Relaxed structures from a DFT study of these cases:
- an O dangling bond (backed by one Si) with added F near the interface of SiO2 on Si(001) (model 3)
- an O dangling bond (backed by one Si) near the interface of SiO2 on Si(001) (model 3)

They can include metastable forms and reference structures, such as a clean host or a free molecule. Learned potentials proposed many of the starting structures, and made any amorphous part.

A periodic cell (FH5O69Si133, charge -2), relaxed in r2SCAN:
208
Lattice="10.8886 0 0 0 10.8886 0 0.5359 0.1607 30.0152" pbc="T T T"
O 2.834 8.191 0.165
O 8.329 2.712 0.262
Si 4.431 4.099 0.591
Si 1.679 7.092 0.592
Si 3.955 9.315 0.619
Si 1.305 1.291 0.699
Si 9.169 9.114 0.72
Si 7.262 1.565 0.78
Si 9.443 3.782 0.843
Si 7.474 7.386 0.756
Si 2.845 5.4 1.829
Si 5.596 8.207 1.941
Si 2.845 0.038 1.963
Si 8.328 5.526 1.974
Si 0.107 8.204 1.957
Si 5.684 2.776 2.054
Si 8.318 10.842 2.096
Si 0.052 2.607 2.175
Si 4.237 1.388 3.329
Si 1.502 4.083 3.311
Si 4.232 6.756 3.257
Si 1.467 9.568 3.34
Si 6.986 4.167 3.404
Si 9.725 6.796 3.377
Si 6.855 9.564 3.41
Si 9.639 1.264 3.526
Si 2.859 8.149 4.633
Si 2.86 2.736 4.695
Si 0.172 5.43 4.732
Si 5.56 5.468 4.73
Si 8.287 8.166 4.698
Si 5.539 0.039 4.766
Si 8.295 2.737 4.764
Si 0.152 10.841 4.82
Si 1.504 1.374 6.098
Si 6.916 1.392 6.119
Si 4.208 4.093 6.085
Si 9.685 4.076 6.103
Si 1.523 6.813 6.069
Si 6.931 6.822 6.09
Si 4.177 9.515 6.066
Si 9.634 9.495 6.121
Si 8.296 5.438 7.438
Si 11.018 8.139 7.447
Si 5.556 8.182 7.447
Si 2.836 10.879 7.449
Si 0.137 2.713 7.475
Si 5.557 2.745 7.467
Si 2.858 5.454 7.458
Si 8.283 10.896 7.463
Si 4.19 1.369 8.797
Si 9.645 1.359 8.844
Si 1.498 4.08 8.821
Si 6.936 4.093 8.826
Si 4.213 6.817 8.837
Si 9.661 6.781 8.808
Si 1.465 9.521 8.814
Si 6.903 9.547 8.821
Si 8.276 8.147 10.135
Si 2.857 2.721 10.187
Si 8.276 2.727 10.209
Si 11.013 5.418 10.176
Si 5.583 5.45 10.194
Si 2.828 8.178 10.192
Si 5.531 10.925 10.169
Si 11.004 10.871 10.195
Si 1.497 1.351 11.541
Si 1.484 6.768 11.539
Si 9.605 9.491 11.514
Si 4.174 9.583 11.543
Si 6.856 1.393 11.562
Si 4.229 4.081 11.559
Si 9.659 4.084 11.569
Si 6.948 6.812 11.555
Si 5.562 8.219 12.84
Si 8.183 10.833 12.829
Si 11.029 2.697 12.892
Si 2.885 5.44 12.915
Si 8.303 5.448 12.948
Si 10.938 8.082 12.856
Si 5.544 2.763 13.012
Si 2.83 10.919 12.971
Si 9.555 1.302 14.097
Si 4.265 6.881 14.223
Si 1.408 9.431 14.155
Si 1.533 4.047 14.257
Si 6.863 9.522 14.293
Si 4.179 1.4 14.413
Si 6.949 4.15 14.372
Si 9.636 6.794 14.364
Si 10.855 10.751 15.415
Si 2.799 8.167 15.534
Si 8.352 2.67 15.577
Si 11.072 5.384 15.621
Si 5.746 5.75 15.674
Si 8.233 8.193 15.685
Si 5.551 10.894 15.723
Si 3.01 2.957 15.792
O 1.026 0.942 16.045
Si 10.089 3.644 16.827
Si 4.19 4.617 16.886
Si 1.766 6.564 16.913
Si 3.983 9.599 16.932
Si 7.225 1.157 16.992
Si 9.383 9.762 16.957
Si 0.786 1.985 17.281
O 2.31 2.576 17.273
Si 6.887 7.105 17.295
O 2.993 5.61 17.409
O 8.309 10.903 17.455
H 3.043 10.542 17.601
O 5.005 3.986 18.124
H 9.643 4.036 18.171
O 1.046 7.257 18.179
O 6.719 1.99 18.29
O 9.942 8.974 18.265
O 11.091 1.093 18.483
Si 5.322 8.475 18.459
O 9.554 6.415 18.922
Si 6.244 3.394 18.971
O 7.502 4.438 18.969
Si 10.603 7.665 18.994
Si 7.987 5.992 19.172
O 5.959 9.758 19.263
O 4.702 7.441 19.546
Si 10.906 1.248 20.123
O 0.602 2.707 20.391
O 5.7 3.144 20.436
O 9.306 1.11 20.498
O 11.024 8.116 20.468
O 7.773 6.331 20.743
O 0.708 10.752 20.656
O 4.761 0.746 20.812
O 1.943 4.855 20.847
Si 5.639 10.297 20.786
Si 4.417 7.55 21.189
O 3.162 2.704 21.315
Si 4.662 2.277 21.362
Si 11.009 9.447 21.409
O 7.076 10.672 21.408
O 2.959 7.093 21.54
O 4.816 9.12 21.527
Si 8.608 0.188 21.645
Si 1.61 3.289 21.644
O 9.439 9.699 21.745
O 5.561 6.692 21.958
Si 7.026 6.118 22.186
Si 2.183 5.634 22.291
F 1.194 1.889 22.519
O 7.042 4.554 22.634
O 5.36 2.442 22.831
O 0.902 9.176 22.779
O 8.693 0.987 23.041
O 1.336 4.248 22.955
O 3.638 5.23 23.047
O 1.392 6.649 23.391
O 7.746 6.974 23.366
Si 6.275 3.51 23.628
Si 0.768 7.999 23.888
O 10.084 7.786 24.218
Si 8.13 1.24 24.512
O 7.305 2.626 24.529
Si 3.996 5.146 24.571
O 5.429 4.384 24.692
Si 8.664 7.243 24.666
O 7.221 10.845 24.974
O 4.166 6.619 25.254
O 1.405 8.558 25.275
O 2.893 4.322 25.416
O 9.391 1.41 25.519
O 8.789 5.844 25.509
O 8.026 8.382 25.659
O 5.501 8.862 25.769
H 2.856 10.57 25.842
Si 6.955 9.564 25.929
O 0.831 2.688 26.118
Si 4.598 7.654 26.388
Si 2.184 9.39 26.396
Si 10.24 2.241 26.596
Si 2.103 3.578 26.558
O 9.431 3.611 26.97
Si 9.023 5.187 26.957
O 3.302 8.381 27.054
O 3.151 2.59 27.327
O 5.363 4.108 27.425
O 5.438 6.812 27.524
O 1.144 9.92 27.549
O 7.014 10.158 27.46
O 1.649 4.708 27.638
O 5.411 1.411 27.736
O 10.217 6.025 27.708
O 7.658 5.345 27.819
O 10.435 1.206 27.859
Si 4.601 2.79 27.982
Si 6.07 5.424 28.064
Si 6.196 0.206 28.483
Si 0.609 5.504 28.549
Si 11.083 10.767 28.533
O 9.954 9.768 29.175
O 1.407 6.714 29.287
H 7.716 7.291 29.344
O 5.136 10.173 29.307
O 7.225 0.915 29.51
O 4.454 3.079 29.587
O 10.927 4.475 29.66
O 5.805 5.34 29.687
H 2.368 2.423 29.754
O 1.012 0.326 29.866

A periodic cell (FH5O69Si133, charge -1, net moment 1 μB), relaxed in r2SCAN:
208
Lattice="10.8886 0 0 0 10.8886 0 0.5359 0.1607 30.0152" pbc="T T T"
O 2.824 8.185 0.155
O 8.328 2.701 0.253
Si 4.41 4.095 0.609
Si 1.669 7.089 0.592
Si 3.945 9.308 0.618
Si 1.295 1.285 0.709
Si 9.155 9.101 0.728
Si 7.257 1.558 0.774
Si 9.441 3.774 0.834
Si 7.463 7.377 0.759
Si 2.832 5.4 1.838
Si 5.588 8.203 1.94
Si 2.84 0.03 1.962
Si 8.327 5.517 1.967
Si 0.1 8.199 1.957
Si 5.679 2.767 2.05
Si 8.311 10.838 2.093
Si 0.052 2.614 2.176
Si 4.234 1.381 3.326
Si 1.498 4.083 3.318
Si 4.229 6.754 3.257
Si 1.463 9.562 3.338
Si 6.985 4.16 3.397
Si 9.722 6.788 3.373
Si 6.85 9.56 3.407
Si 9.638 1.261 3.518
Si 2.858 8.146 4.631
Si 2.861 2.732 4.693
Si 0.169 5.428 4.735
Si 5.561 5.463 4.724
Si 8.286 8.162 4.692
Si 5.538 0.035 4.764
Si 8.296 2.732 4.758
Si 0.151 10.839 4.815
Si 1.507 1.369 6.093
Si 6.919 1.388 6.112
Si 4.212 4.089 6.079
Si 9.685 4.071 6.099
Si 1.524 6.811 6.067
Si 6.933 6.818 6.084
Si 4.178 9.511 6.062
Si 9.635 9.49 6.114
Si 8.3 5.435 7.432
Si 0.133 8.138 7.441
Si 5.56 8.179 7.44
Si 2.841 10.877 7.444
Si 0.141 2.71 7.468
Si 5.564 2.741 7.46
Si 2.863 5.451 7.451
Si 8.287 10.893 7.456
Si 4.199 1.365 8.79
Si 9.651 1.355 8.835
Si 1.505 4.076 8.813
Si 6.944 4.088 8.818
Si 4.219 6.813 8.829
Si 9.667 6.777 8.8
Si 1.472 9.518 8.806
Si 6.91 9.543 8.814
Si 8.284 8.145 10.126
Si 2.868 2.719 10.176
Si 8.286 2.724 10.2
Si 5.593 5.447 10.183
Si 11.022 5.416 10.166
Si 2.836 8.177 10.182
Si 5.542 10.923 10.164
Si 11.013 10.869 10.186
Si 1.511 1.348 11.527
Si 4.24 4.079 11.547
Si 1.494 6.766 11.529
Si 6.958 6.808 11.542
Si 9.617 9.488 11.502
Si 4.185 9.579 11.533
Si 6.871 1.39 11.556
Si 9.671 4.08 11.558
Si 10.95 8.081 12.845
Si 5.574 8.213 12.828
Si 8.205 10.833 12.82
Si 11.051 2.699 12.875
Si 2.901 5.442 12.902
Si 8.315 5.445 12.934
Si 5.556 2.765 13
Si 2.843 10.916 12.959
Si 9.588 1.301 14.083
Si 1.422 9.428 14.143
Si 1.554 4.048 14.242
Si 4.276 6.878 14.218
Si 9.65 6.787 14.349
Si 6.879 9.516 14.272
Si 4.194 1.399 14.397
Si 6.961 4.151 14.361
Si 10.873 10.742 15.408
Si 8.371 2.666 15.548
Si 2.811 8.166 15.529
Si 11.092 5.384 15.605
Si 5.758 5.751 15.673
Si 8.242 8.183 15.666
Si 5.569 10.889 15.696
Si 3.036 2.964 15.775
O 1.048 0.887 16.107
Si 10.102 3.641 16.799
Si 7.252 1.143 16.947
Si 4.21 4.617 16.888
Si 1.782 6.558 16.904
Si 3.993 9.614 16.913
Si 9.392 9.746 16.929
Si 0.808 2 17.267
O 2.327 2.595 17.26
Si 6.889 7.125 17.286
O 3.004 5.602 17.425
O 8.333 10.897 17.445
H 3.066 10.559 17.597
O 6.734 1.988 18.237
O 5.003 3.992 18.157
H 9.687 4.022 18.158
O 1.066 7.226 18.195
O 9.974 8.98 18.25
Si 5.336 8.51 18.439
O 11.157 1.207 18.559
Si 6.292 3.391 18.92
O 7.539 4.442 18.91
O 9.555 6.415 18.915
Si 10.608 7.658 18.971
Si 7.984 6.002 19.143
O 5.951 9.795 19.272
O 4.715 7.483 19.55
Si 10.884 1.219 20.163
O 5.834 3.106 20.416
O 9.281 1.111 20.49
O 11.015 8.09 20.464
O 0.607 2.588 20.705
O 7.749 6.308 20.725
O 0.667 10.731 20.713
O 4.673 0.779 20.791
Si 5.604 10.355 20.772
O 1.744 4.973 21
O 3.266 2.962 21.095
Si 4.469 7.606 21.178
Si 4.708 2.326 21.291
Si 10.932 9.407 21.407
O 7.013 10.786 21.421
O 2.994 7.14 21.532
O 4.814 9.168 21.541
Si 8.571 0.192 21.636
Si 1.753 3.177 21.727
O 9.349 9.664 21.676
O 5.558 6.715 21.973
Si 7.027 6.115 22.178
Si 2.255 5.827 22.334
O 7.006 4.555 22.637
F 1.806 1.916 22.768
O 5.285 2.478 22.802
O 0.802 9.161 22.795
O 1.275 4.289 22.857
O 8.743 0.943 23.05
O 3.61 5.238 23.067
O 7.758 6.962 23.355
O 1.422 6.696 23.455
Si 6.245 3.497 23.616
Si 0.728 8.034 23.949
O 10.073 7.725 24.279
Si 8.12 1.206 24.506
O 7.275 2.582 24.472
Si 3.973 5.119 24.608
O 5.395 4.35 24.695
Si 8.629 7.211 24.693
O 7.206 10.812 24.944
O 2.816 4.272 25.349
O 4.126 6.583 25.291
O 1.386 8.627 25.294
O 9.361 1.405 25.526
O 8.732 5.806 25.52
O 7.992 8.361 25.662
O 5.472 8.838 25.747
Si 6.923 9.549 25.924
H 2.878 10.591 25.89
O 0.792 2.682 26.124
Si 4.579 7.644 26.407
Si 2.186 9.421 26.438
Si 10.204 2.226 26.622
Si 2.073 3.564 26.563
O 9.392 3.593 26.983
Si 8.994 5.17 26.98
O 3.283 8.372 27.062
O 3.14 2.595 27.314
O 5.331 4.122 27.426
O 6.977 10.162 27.44
O 5.433 6.815 27.531
O 1.643 4.728 27.608
O 1.147 9.939 27.583
O 5.395 1.42 27.737
O 10.204 6.013 27.692
O 7.637 5.336 27.846
O 10.406 1.191 27.871
Si 4.584 2.796 27.992
Si 6.049 5.425 28.088
Si 6.177 0.209 28.484
Si 0.598 5.502 28.545
Si 11.057 10.761 28.565
O 9.933 9.745 29.173
O 1.395 6.707 29.282
H 7.706 7.292 29.344
O 5.119 10.171 29.299
O 7.222 0.91 29.496
O 4.426 3.087 29.589
O 10.92 4.453 29.633
H 2.35 2.386 29.729
O 5.779 5.341 29.701
O 0.961 0.326 29.904

A periodic cell (FH5O69Si133), relaxed in HSE06:
208
Lattice="10.8886 0 0 0 10.8886 0 0.5359 0.1607 30.0152" pbc="T T T"
O 2.825 8.193 0.18
O 8.313 2.714 0.292
Si 4.413 4.115 0.63
Si 1.67 7.101 0.626
Si 3.944 9.315 0.646
Si 1.297 1.292 0.731
Si 7.25 1.565 0.808
Si 7.469 7.386 0.805
Si 9.16 9.11 0.766
Si 9.419 3.785 0.881
Si 2.837 5.415 1.861
Si 2.832 0.031 1.987
Si 8.317 5.526 2.016
Si 0.101 8.206 1.989
Si 5.586 8.213 1.966
Si 5.67 2.776 2.072
Si 8.309 10.847 2.12
Si 0.049 2.618 2.192
Si 4.227 1.387 3.343
Si 1.498 4.089 3.33
Si 4.229 6.764 3.279
Si 6.974 4.165 3.425
Si 9.723 6.796 3.401
Si 1.462 9.567 3.365
Si 6.848 9.568 3.428
Si 9.638 1.269 3.538
Si 2.858 8.153 4.648
Si 2.858 2.74 4.704
Si 0.173 5.433 4.748
Si 5.555 5.472 4.744
Si 8.284 8.17 4.706
Si 5.535 0.045 4.776
Si 8.293 2.739 4.771
Si 0.15 10.847 4.831
Si 1.506 1.378 6.101
Si 6.917 1.394 6.12
Si 4.207 4.095 6.089
Si 9.685 4.077 6.104
Si 1.526 6.816 6.076
Si 6.933 6.825 6.093
Si 4.178 9.519 6.069
Si 9.633 9.498 6.122
Si 8.301 5.442 7.431
Si 0.132 8.144 7.44
Si 5.56 8.187 7.441
Si 2.841 10.884 7.444
Si 0.139 2.717 7.469
Si 5.563 2.749 7.46
Si 2.862 5.458 7.456
Si 8.286 10.9 7.457
Si 4.2 1.373 8.785
Si 9.651 1.361 8.83
Si 1.504 4.082 8.808
Si 6.945 4.095 8.811
Si 4.22 6.821 8.824
Si 9.668 6.784 8.794
Si 1.472 9.524 8.799
Si 6.91 9.551 8.81
Si 8.286 8.151 10.113
Si 2.869 2.726 10.164
Si 8.286 2.73 10.188
Si 11.023 5.424 10.154
Si 5.595 5.455 10.169
Si 2.837 8.184 10.17
Si 5.544 10.931 10.153
Si 11.014 10.875 10.172
Si 1.514 1.351 11.507
Si 6.874 1.396 11.541
Si 4.242 4.087 11.526
Si 9.671 4.088 11.537
Si 1.496 6.772 11.511
Si 6.959 6.814 11.523
Si 9.62 9.493 11.483
Si 4.185 9.588 11.514
Si 11.052 2.705 12.844
Si 10.954 8.088 12.82
Si 5.573 8.22 12.8
Si 8.21 10.837 12.798
Si 2.905 5.449 12.877
Si 8.315 5.452 12.906
Si 2.845 10.922 12.937
Si 5.556 2.772 12.974
Si 9.596 1.309 14.051
Si 1.426 9.435 14.117
Si 1.555 4.052 14.204
Si 4.276 6.89 14.189
Si 6.878 9.52 14.24
Si 6.96 4.159 14.326
Si 9.652 6.792 14.313
Si 4.195 1.407 14.367
Si 10.872 10.745 15.371
Si 8.369 2.671 15.503
Si 2.813 8.173 15.504
Si 11.097 5.39 15.557
Si 5.757 5.757 15.635
Si 8.241 8.181 15.628
Si 3.032 2.971 15.735
Si 5.576 10.898 15.657
O 1.044 0.862 16.111
Si 10.099 3.649 16.743
Si 4.204 4.625 16.839
Si 7.26 1.149 16.901
Si 1.782 6.556 16.862
Si 4.004 9.626 16.875
Si 9.384 9.746 16.879
Si 0.806 2.014 17.219
O 2.32 2.606 17.223
Si 6.898 7.12 17.247
O 3.001 5.602 17.398
O 8.339 10.905 17.408
H 3.094 10.558 17.595
O 5.002 4.002 18.114
H 9.689 4.037 18.105
O 6.74 1.998 18.195
O 1.053 7.195 18.168
O 9.978 8.981 18.203
Si 5.367 8.525 18.376
O 11.18 1.264 18.556
Si 6.291 3.399 18.861
O 7.535 4.446 18.897
O 9.543 6.426 18.925
Si 10.601 7.663 18.921
Si 7.972 6.008 19.122
O 5.985 9.793 19.238
O 4.753 7.505 19.516
Si 10.899 1.207 20.135
O 5.809 3.112 20.359
O 11.03 8.098 20.417
O 9.316 1.146 20.508
O 0.65 2.553 20.742
O 7.727 6.299 20.714
Si 5.651 10.366 20.721
O 0.686 10.733 20.7
O 4.676 0.762 20.752
O 3.243 2.891 21.049
Si 4.557 7.641 21.123
Si 4.731 2.303 21.234
Si 10.929 9.402 21.365
O 7.036 10.843 21.375
O 1.572 4.921 21.491
O 3.04 7.207 21.469
O 4.898 9.177 21.528
Si 8.592 0.21 21.629
Si 1.788 3.32 21.558
O 9.354 9.675 21.628
O 5.535 6.677 21.959
Si 7.023 6.096 22.167
Si 2.351 6.054 22.366
O 6.978 4.54 22.627
O 5.246 2.484 22.753
O 0.793 9.143 22.757
O 8.759 0.916 23.06
O 3.503 5.239 23.134
F 1.696 1.546 23.241
O 1.573 2.958 23.182
O 7.734 6.936 23.356
O 1.371 6.702 23.458
Si 6.217 3.476 23.594
Si 0.673 8.069 23.956
O 10.03 7.739 24.247
O 7.243 2.552 24.425
Si 8.123 1.201 24.51
O 5.342 4.306 24.666
Si 3.954 5.122 24.672
Si 8.596 7.208 24.7
O 7.22 10.811 24.963
O 4.17 6.604 25.269
O 1.352 8.657 25.275
O 2.781 4.342 25.432
O 9.364 1.453 25.509
O 8.748 5.816 25.524
O 7.964 8.36 25.657
O 5.461 8.861 25.778
H 2.86 10.591 25.89
Si 6.916 9.561 25.954
O 0.789 2.704 26.175
Si 4.575 7.657 26.422
Si 2.158 9.428 26.443
Si 10.191 2.241 26.644
Si 2.065 3.578 26.639
O 9.374 3.606 26.991
Si 8.998 5.186 26.997
O 3.245 8.355 27.031
O 3.161 2.605 27.321
O 5.35 4.128 27.432
O 5.407 6.813 27.54
O 6.974 10.177 27.459
O 1.114 9.941 27.572
O 1.641 4.714 27.698
O 10.22 6.016 27.689
O 5.401 1.429 27.767
O 7.634 5.378 27.836
O 10.373 1.176 27.861
Si 4.6 2.809 28.016
Si 6.049 5.435 28.107
Si 6.177 0.218 28.52
Si 0.584 5.518 28.597
Si 11.044 10.766 28.578
O 9.941 9.751 29.209
O 1.384 6.723 29.319
O 5.122 10.175 29.325
H 7.725 7.29 29.391
O 7.221 0.917 29.526
O 4.426 3.119 29.599
O 10.869 4.492 29.674
O 5.787 5.349 29.711
H 2.388 2.402 29.781
O 0.979 0.359 29.878

A periodic cell (FH5O69Si133, charge -1, net moment 1 μB), relaxed in HSE06:
208
Lattice="10.8886 0 0 0 10.8886 0 0.5359 0.1607 30.0152" pbc="T T T"
O 2.831 8.183 0.186
O 8.317 2.71 0.294
Si 4.422 4.107 0.624
Si 1.675 7.088 0.617
Si 3.951 9.306 0.642
Si 1.303 1.281 0.72
Si 7.256 1.559 0.805
Si 7.477 7.381 0.799
Si 9.17 9.108 0.756
Si 9.429 3.778 0.874
Si 2.842 5.404 1.857
Si 2.836 0.024 1.983
Si 8.324 5.52 2.01
Si 0.107 8.197 1.982
Si 5.593 8.204 1.964
Si 5.677 2.771 2.071
Si 8.315 10.84 2.117
Si 0.052 2.604 2.187
Si 4.23 1.381 3.34
Si 1.501 4.079 3.326
Si 4.232 6.756 3.277
Si 6.979 4.161 3.423
Si 9.726 6.791 3.397
Si 1.465 9.56 3.361
Si 6.853 9.562 3.425
Si 9.64 1.262 3.538
Si 2.86 8.146 4.647
Si 2.86 2.733 4.703
Si 0.175 5.426 4.744
Si 5.559 5.466 4.743
Si 8.287 8.164 4.705
Si 5.538 0.039 4.774
Si 8.296 2.734 4.772
Si 0.152 10.839 4.83
Si 1.507 1.372 6.101
Si 6.918 1.389 6.12
Si 4.208 4.09 6.089
Si 9.686 4.073 6.105
Si 1.526 6.809 6.075
Si 6.934 6.821 6.094
Si 4.179 9.514 6.07
Si 9.634 9.492 6.123
Si 8.301 5.437 7.434
Si 0.132 8.138 7.442
Si 5.56 8.183 7.444
Si 2.841 10.879 7.446
Si 0.14 2.712 7.472
Si 5.562 2.744 7.462
Si 2.862 5.452 7.457
Si 8.286 10.895 7.459
Si 4.198 1.368 8.788
Si 9.649 1.358 8.834
Si 1.502 4.078 8.813
Si 6.943 4.091 8.814
Si 4.218 6.817 8.827
Si 9.666 6.78 8.798
Si 1.47 9.52 8.802
Si 6.908 9.547 8.814
Si 8.283 8.147 10.118
Si 2.866 2.722 10.169
Si 8.283 2.727 10.193
Si 11.02 5.421 10.16
Si 5.592 5.451 10.174
Si 2.834 8.18 10.175
Si 5.541 10.927 10.158
Si 11.011 10.871 10.176
Si 1.508 1.349 11.514
Si 6.868 1.396 11.547
Si 4.238 4.084 11.533
Si 9.666 4.085 11.544
Si 1.492 6.77 11.519
Si 6.954 6.812 11.53
Si 9.615 9.491 11.489
Si 4.18 9.584 11.52
Si 10.948 8.087 12.829
Si 5.567 8.216 12.809
Si 8.203 10.834 12.803
Si 11.045 2.701 12.853
Si 2.899 5.444 12.885
Si 8.309 5.449 12.916
Si 2.839 10.92 12.943
Si 5.552 2.772 12.985
Si 9.584 1.307 14.06
Si 1.418 9.437 14.127
Si 1.547 4.049 14.215
Si 4.27 6.883 14.197
Si 6.872 9.519 14.248
Si 6.954 4.161 14.342
Si 9.645 6.791 14.323
Si 4.188 1.406 14.374
Si 10.865 10.751 15.386
Si 8.365 2.671 15.517
Si 2.805 8.168 15.506
Si 11.086 5.385 15.569
Si 8.234 8.183 15.635
Si 3.021 2.966 15.748
Si 5.749 5.76 15.652
Si 5.566 10.896 15.666
O 1.033 0.886 16.099
Si 10.096 3.645 16.763
Si 7.246 1.152 16.917
Si 4.197 4.62 16.857
Si 1.771 6.557 16.872
Si 3.99 9.622 16.878
Si 9.378 9.748 16.893
O 2.316 2.599 17.228
Si 0.799 2.006 17.252
Si 6.889 7.132 17.262
O 2.994 5.606 17.39
O 8.322 10.9 17.404
H 3.068 10.564 17.566
O 4.997 3.994 18.116
H 9.663 4.046 18.11
O 6.729 2.003 18.2
O 1.042 7.211 18.162
O 9.961 8.968 18.202
Si 5.353 8.543 18.399
O 11.148 1.231 18.549
Si 6.274 3.394 18.896
O 7.517 4.449 18.893
O 9.534 6.415 18.894
Si 10.588 7.654 18.933
Si 7.968 6.002 19.128
O 5.929 9.839 19.234
O 4.771 7.503 19.521
Si 10.906 1.222 20.159
O 5.805 3.111 20.385
O 10.992 8.084 20.426
O 9.304 1.124 20.498
O 0.651 2.563 20.708
O 7.737 6.309 20.711
Si 5.604 10.4 20.737
O 0.66 10.703 20.665
O 4.653 0.803 20.781
Si 4.536 7.638 21.135
O 3.267 3.048 21.153
Si 4.681 2.353 21.287
O 1.612 4.858 21.395
Si 10.917 9.399 21.371
O 7.02 10.817 21.368
O 3.039 7.166 21.452
O 4.85 9.19 21.514
Si 8.575 0.204 21.621
O 9.342 9.669 21.656
Si 1.726 3.13 21.833
O 5.564 6.723 21.971
Si 7.038 6.117 22.172
Si 2.333 5.952 22.3
F 1.962 1.678 22.627
O 7 4.564 22.633
O 5.312 2.473 22.781
O 0.79 9.126 22.754
O 8.724 0.922 23.05
O 3.545 5.249 23.119
O 1.02 3.688 23.233
O 1.406 6.675 23.423
O 7.769 6.957 23.351
Si 6.248 3.494 23.605
Si 0.719 8.025 23.928
O 10.079 7.712 24.285
Si 8.127 1.218 24.505
O 7.281 2.592 24.463
Si 3.974 5.129 24.644
O 5.381 4.339 24.675
Si 8.628 7.214 24.696
O 7.215 10.836 24.98
O 4.175 6.604 25.28
O 1.405 8.623 25.253
O 2.843 4.32 25.442
O 9.379 1.43 25.505
O 8.731 5.823 25.538
O 7.995 8.379 25.647
O 5.485 8.855 25.785
Si 6.935 9.566 25.946
H 2.869 10.591 25.886
O 0.815 2.678 26.169
Si 4.591 7.653 26.419
Si 2.178 9.414 26.419
Si 10.213 2.23 26.62
Si 2.084 3.565 26.613
O 9.4 3.598 26.982
Si 9.004 5.173 26.988
O 3.274 8.365 27.045
O 3.16 2.592 27.342
O 5.36 4.114 27.443
O 5.427 6.807 27.544
O 6.99 10.165 27.466
O 1.12 9.918 27.553
O 1.642 4.699 27.68
O 10.219 6.007 27.699
O 5.408 1.418 27.773
O 10.389 1.171 27.854
O 7.648 5.348 27.854
Si 4.604 2.797 28.014
Si 6.062 5.425 28.101
Si 6.188 0.206 28.514
Si 0.594 5.502 28.581
Si 11.062 10.757 28.553
O 9.956 9.749 29.205
O 1.395 6.705 29.314
O 5.134 10.168 29.33
H 7.728 7.282 29.387
O 7.225 0.906 29.532
O 4.439 3.102 29.605
O 10.89 4.483 29.678
O 5.792 5.344 29.712
H 2.396 2.407 29.788
O 1.003 0.345 29.858
